Simulation summary

monoclinic ZnScInSe4 in P2_1/c | r2SCAN+rVV10 | V/N 26 Å^3/atom
monoclinic Ta3V in C2/m | r2SCAN | V/N 17 Å^3/atom
orthorhombic V2FeIr in Cmcm | r2SCAN | V/N 13 Å^3/atom
rhombohedral Au2TaF3 in R-3m | r2SCAN | V/N 21 Å^3/atom